Within TASK, O vacancy with added S near the amorphous HfO₂/amorphous In₂O₃ interface (0.6 Å deep in a-In₂O₃, measured from interface 1) (remark: one site in one model; a metastable level in HSE06; the glass itself may hold the carrier; the passivant doesn't stay bonded at the defect; includes a wider rearrangement of the stack; the same calculation in HSE06 missed its lab check) is found to have a transition level above valence band of amorphous In2O3 (+6/+4) of 1.31 eV.